Calculations on the reaction NH3(g) → NH2* + H* (dissociative adsorption; NH2 goes to the Si adatom and H to the Si rest atom) at an adatom and the nearest rest atom (bare Si and bare Si) on clean Si(111)-2×2 with adatoms (1.54 nm² cell) with RPBE//r2SCAN+rVV10 (remark: r2SCAN+rVV10 missed its lab check on barriers; a spin crossing wasn't calculated; the surface has already gained unpaired spins) yield an activation energy from the adsorbed state of 0.57 eV.

With harmonic transition-state theory on rev-vdW-DF2, we obtain for CCHCHCHCCHC* + O* -> CCHCCHCHCC* + OH* on Ru (10-11) (remark: this method missed its lab check on barriers) a log10 of the forward reaction rate per site in s⁻¹ at unit coverages and 200 °C of -4.2, a log10 of the forward reaction rate per site in s⁻¹ at unit coverages and 300 °C of -1.2, a log10 of the forward reaction rate per site in s⁻¹ at unit coverages and 400 °C of 1.0 and a base-10 logarithm of the per-site reverse rate constant in s⁻¹ at 300 °C and unit coverages of 4.2.

Calculations on In_N in free-standing monolayer h-BN with dielectric-dependent range-separated hybrid r2SCAN (remark: the conduction band edge is a weakly bound state; such values missed their lab check) yield a (0/+) thermodynamic transition level below the conduction band edge of 4.73 eV and a (−/0) thermodynamic transition level below the conduction band edge of 1.71 eV.

Calculations on boron-doped wurtzite GaN (8.33% of cation sites) ((0001) growth plane, 0% biaxial strain, one quasi-random Ga44B4N48 simulation cell, free of domain walls) with r2SCAN (remark: not checked against measurements) yield a C11 of 381 GPa, a C12 of 136 GPa, a C13 of 100 GPa, a C33 of 410 GPa and a C44 of 105 GPa.

Calculations on the gas-phase reaction Sb(tBu)Cl2 → SbCl2 + tBu with ωB97M(2)//PBE0-D3(BJ) yield a bond-breaking enthalpy at 298 K of 231.8 kJ/mol.

With rev-vdW-DF2, we obtain for CH2C(O)CHNCH* + O* -> CH2C(O)CHNC* + OH* on Cu (111) a C–H distance in the transition state, breaking bond of 1.32 angstrom, a H-O bond length in the transition state (forming bond) of 1.30 angstrom, a magnitude of the imaginary frequency at the transition state in the rigid-slab approximation of 1319 cm^-1, a net Bader charge of the adsorbate at the transition state of -1.49 e and a zero-point energy contribution to the forward activation barrier of -0.13 eV.

Calculations on a Zr atom (in C9H24N3Zr; bonded to 3 N, and to 3 O of the surface) of reacted Zr(NEtMe)4 (split into C9H24N3Zr (on O and Si) and C3H8N (on Si)) on SiO2 (amorphous, dried, strained and exposed Si, free OH: 1.4/nm²) (at a coverage of 0.69/nm²) with r2SCAN ΔSCF on r2SCAN+rVV10 geometries (remark: not checked against measurements; one small patch, and a learned potential made the glass; the surface is metastable, as it has a lower form; other products may be lower; less sure for a transition metal in a compound) yield a core-level Zr 3d5/2 binding-energy shift (relative to Zr bonded to 4 N in gaseous Zr(NEtMe)4) of 1.01 eV, an initial-state part of the Zr 3d5/2 shift (relative to Zr bonded to 4 N in gaseous Zr(NEtMe)4) of 1.52 eV and a final-state (screening) part of the Zr 3d5/2 shift (relative to Zr bonded to 4 N in gaseous Zr(NEtMe)4) of -0.51 eV.

With r2SCAN+rVV10, we obtain for a free-standing (100) slab of polar orthorhombic (Pca21) HfO2 with 2 cation layers (polar axis along c, clean surfaces) (remark: not checked against measurements; the film left that phase as it relaxed, and what it became depends on the search) a mean QTAIM charge of the cations in cation plane 1 from the surface (top and bottom averaged) of 2.58 e.

Calculations on splitting of chemisorbed AlHCl2 into adsorbed AlHCl and a chlorine adatom on Al-terminated Al3Ti(110) with RPBE//rev-vdW-DF2 (remark: this method puts whole depositions too far uphill) yield a reaction energy relative to isolated adsorbed species, without coadsorbate interactions of 0.21 eV.

Calculations on a C atom (bonded to 3 H and C; one of 2 alike) of intact adsorbed iPrOH on O-covered Ir(111) (0.25 ML, fcc sites, 2×2) (at a coverage of 0.98/nm²) with RPBE ΔSCF on r2SCAN+rVV10 geometries (remark: the hole is probably overscreened in this small cell) yield a C 1s core-electron binding energy (CEBE) from E_F on a scale anchored to one measured line of 284.97 eV.

Calculations on a zinc-on-silicon substitution (Zn(Si)) in beta-trisilicon tetranitride (lowest-energy configuration for each charge state) with DD-r2SCAN (remark: not checked against measurements) yield a relaxation volume in charge state -1 with the Fermi level at the valence band maximum of 8.9 Å^3 and a relaxation volume (charge state -1, electron reservoir at the CBM) of 6.7 Å^3.

Calculations on the gas-phase dissociation Si(CH2tBu)F3 → SiF3 + CH2tBu with r2SCAN-D4//ωB97X-D3(BJ) (remark: not checked against measurements) yield a bond strength (BDE, 0 K) of 3.90 eV.

With LAK on r2SCAN geometries, we obtain for an O atom (bonded to 1 In and 2 Ga; 3.01 Å from the defect) at interstitial H (charge -1; as a hydroxyl; nearest metals Ga at 2.5 Å, In at 2.7 Å, Ga at 2.8 Å, In at 3.1 Å and Ga at 3.3 Å) in amorphous InGaO_x (In/Ga = 1/1) (remark: such values missed their lab check; a learned potential made the glass; it may ionize in a larger cell; metals trap two of the electrons, and in HSE06 such forms are almost never as stable as charge +1; includes a lasting rearrangement of the glass) a NQCC C_Q for ¹⁷O of 3.71 MHz.

Calculations on the hydrogen interstitial neighboring a fluorine-on-oxygen substitution (H(i)–F(O)) in cubic yttrium(III) oxide (Ia-3) (lowest-energy configuration for each charge state) with r2SCAN (remark: not checked against measurements) yield a (−/0) thermodynamic transition level above the valence band edge of 4.55 eV, a d(E_T − E_V)/dp, 0/-1 level of 14 meV/GPa and a pressure coefficient of E_C − ε(0/-1) of 13 meV/GPa.

Calculations on the reaction Mo(PhEt)2 → C16H19Mo* + H* (by C-H scission; Mo(PhEt)2 = bis(ethylbenzene)molybdenum) at a full inhibitor layer of bis(dimethylamino)dimethylsilane (bound by SiMe2(NMe2)2 → SiC4H12N* + C2H6N*; 1.3 per nm²), less one molecule per cell, on clean tungsten (110) surface (1.48 nm² slab cell, gas phase at 10 Pa) with transition-state theory on optB88-vdW//r2SCAN+rVV10 (remark: not checked against measurements; a structure isn't fully relaxed; crowded by its periodic images; with estimated vibrations) yield a log10 of the site-normalized net reaction rate in s⁻¹ at 150 °C, with competing channels neglected of 3.3, a log10 of the site-normalized net reaction rate in s⁻¹ at 250 °C, with competing channels neglected of 4.1 and a log10 of the site-normalized net reaction rate in s⁻¹ at 350 °C, with competing channels neglected of 4.1.

With ωB97M-V//ωB97X-D3(BJ), we obtain for the gas-phase dissociative electron attachment e⁻ + SiMe(NH2) → Si(NH2)⁻ + CH3 (remark: not checked against measurements; a ground state's spin is unsure) a 0 K thermochemical threshold energy of 3.25 eV.

Calculations on an isolated pair of neutral C and Te atoms (lowest electronic state found, spin-unrestricted) with scalar-relativistic r2SCAN yield a net number of unpaired electrons at 0.15 Å of 2, a net number of unpaired electrons at 0.2 Å of 2, a net number of unpaired electrons at 0.25 Å of 2, a net number of unpaired electrons at 0.3 Å of 2, a net number of unpaired electrons at 0.35 Å of 2 and a net number of unpaired electrons at 0.4 Å of 2.

With r2SCAN with semicore states, we obtain for an O atom (bonded to 2 In and 1 Zn at 2.03 to 2.21 Å) in amorphous mixed oxide of indium, gallium and zinc in the atomic proportions 4:2:3 (quenched, defect-free, sample ID 6) (remark: such values missed their lab check; a learned potential made the glass) a NQCC C_Q for ¹⁷O of -3.55 MHz.

With r2SCAN+rVV10, we obtain for wurtzite AlN with Zn on 4.17% of the cation sites and Ge on 4.17% of the cation sites (stress-free, one quasi-random Al44Zn2Ge2N48 cell, single domain) (remark: not checked against measurements) a C11 of 399 GPa, a C12 of 139 GPa, a C13 of 106 GPa, a C33 of 385 GPa and a C44 of 118 GPa.

With LAK, we obtain for monoclinic ReGe2 (C2/m) (crystal structure from r²SCAN, cell edges b, c, a in order of increasing length) a ρ_0λ from the directionally averaged conductivity in the constant-mean-free-path approximation of 42.3 ×10⁻¹⁶ Ω m².

Calculations on the reaction Si-C + H2 → Si-H + H-C of one molecule with one Si-C bond in H-free amorphous silicon oxycarbide with 9 at.% C (Si42C10O64 model) (at one 1.98 Å bond picked for a low transition state and for a low product, with the attacked Si bonded to 3 O and 1 C, and the leaving C to 4 Si at angles of 108°, 108° and 120° to the bond) with PBE0-D3(BJ) on r2SCAN+rVV10 geometries (remark: the same calculation in r2SCAN+rVV10 missed its lab check on reaction energies; the glass is a bond-switching model) yield a Δ_rE relative to the infinitely separated molecule and glass, negative if exoergic of -1.39 eV.

With r2SCAN, we obtain for the 11 O atoms (those within 4 Å of the defect) at an O vacancy (charge +2; the missing O was bonded to 3 In and 2 Zn; nearest metals Zn at 2.2 Å, In at 2.4 Å, In at 2.4 Å, Zn at 2.4 Å and In at 2.6 Å) in amorphous InZnO_x (In/Zn = 1/2) (remark: not checked against measurements; a learned potential made the glass; without the cell's charged background, about 0.2 eV higher per unit of positive charge) a mean initial-state O 1s core-level shift (CLS) in binding energy vs. the same atoms without the defect of 0.35 eV.

With PBEsol on HSE06 geometries, we obtain for an indium monovacancy neighboring a silicon-on-gallium substitution (V(In)–Si(Ga)) in monoclinic InGaZnO4 (indium gallium zinc oxide) (P2/m) (Ga/Zn order: rows, net charge: -1, spin: 1/2, site: In (6 O, d_avg = 2.19 Å), approx. point group: C1) a sum of Ga atomic spin populations of 0.00 electrons, a sum of In atomic spin populations of -0.01 electrons, a sum of O atomic spin populations of 0.96 electrons, a sum of Si atomic spin populations of 0.00 electrons and a sum of Zn atomic spin populations of 0.06 electrons.

With PBEsol, we obtain for SrTiO3 (perovskite, 8 f.u. cell, 4 Ba in place of Sr) (one SQS supercell, zero stress, Cc symmetry, a_pc ≤ b_pc ≤ c_pc) (remark: the same calculation in PBEsol on the r2SCAN+rVV10 structure missed its lab check) an electronic dielectric constant along a of 6.15, a relative permittivity at optical frequencies for E ∥ b of 6.15 and a cc component of the high-frequency dielectric tensor ε_∞ of 6.08.